Simulation summary

compound	symmetry	case	method	remark	incompressibility [GPa]	lab value
Ru2FeAl	Fm-3m	-	MACE-MPA-0 (machine-learned potential)	not the ground state	231	-
ordered CsMg0.5Cd0.5AgS2	C222, no. 21	-	SevenNet-0+D3(BJ) (machine-learned potential)	-	23	-
Al5As2Sb3	R3m	-	PET-MAD-S 1.6 (machine-learned potential)	-	56	-
AuAlSnSe4	I-4	-	MACE-MPA-0 (machine-learned potential)	-	30	-
Cu1 In1 Se3 Zn1	Cm, no. 8	-	MACE-MPA-0+D3(BJ) (machine-learned potential)	-	62	-
Al1 In3 N1 P3	P3m1, no. 156	-	r²SCAN	-	82	-
Co4 Si3 Zn1	R3, no. 146	-	SevenNet-l3i5 (machine-learned potential)	-	201	-
Pd1 Rh1 V2	P4/mmm, no. 123	-	PET-OMat-S (machine-learned potential)	-	197	-
Al1 Nb2	I4/mmm, no. 139	-	GGA-PBEsol	-	160	-
Ge4 Nb1 Ru5	P4/mmm, no. 123	-	HSE06	-	256	-
RbKHgTe	F-43m	-	LDA	-	21	-
Ge1 S1	P2_1/m, no. 11	-	r2SCAN+rVV10	doubtful: two programs disagree under rev-vdW-DF2	28	Ge1 S1 (alpha-SnS type, Pnma): bulk modulus 40.7 GPa
Au1 Cu4 La1	F-43m, no. 216	-	MACE-MPA-0 (machine-learned potential)	-	92	-
Ga2Al2BP5	R3m	-	PET-OMAD-S (machine-learned potential)	-	89	-
Be8 Hf1 Ta3	Fmmm, no. 69	-	GGA-PBEsol	-	166	-
LaAgF4	P4/mmm	-	GGA-PBEsol	-	75	-
O6 Sn1 Sr1 Ti2	R3, no. 146	constrained to the SrSnHf2O6 lattice	r²SCAN	-	26	-
CrHfCN	P21/c	-	MACE-MPA-0 (machine-learned potential)	-	225	-
WFe3	P4/mmm	-	MACE-MPA-0 (machine-learned potential)	-	198	-
Ba4 Pt1	Pm-3m, no. 221	-	r²SCAN	-	18	-
Fe1 Ga1 V2	Ama2, no. 40	-	MACE-MPA-0 (machine-learned potential)	-	139	-
Al1 Hf2 Ni4 Zn1	P-3m1, no. 164	-	GGA-PBEsol	-	169	-
Zn8Ag	I4/mmm	-	PET-OMAD-S (machine-learned potential)	-	106	-
Ag1 Ga1 Mg2 O3 Se1	Cm, no. 8	-	SevenNet-0 (machine-learned potential)	-	71	-
ordered Cd0.2Hg0.4Zn0.4S	R3m, no. 160	-	MACE-MPA-0+D3(BJ) (machine-learned potential)	-	63	-
Cu2 Hg1 S2 Se1 Si1 Te1	P1, no. 1	-	PET-OMAD-S (machine-learned potential)	-	67	-
In3Te2	R-3m	-	PET-MAD-S 1.6 (machine-learned potential)	-	31	-
C2 Ga1 Sn1 V4	P-6m2, no. 187	-	r²SCAN	-	177	-
Cu1 Mn2 Nb1 O6	R3, no. 146	-	HSE12	-	129	-
Ag1 Ca2	P-62m, no. 189	-	PET-OMAD-S (machine-learned potential)	-	30	-
Cl4 Cu1 Ga1	I-4, no. 82	-	r²SCAN	-	10	-
ordered MnAl0.5In0.5	P4/mmm, no. 123	-	SevenNet-0 (machine-learned potential)	-	64	-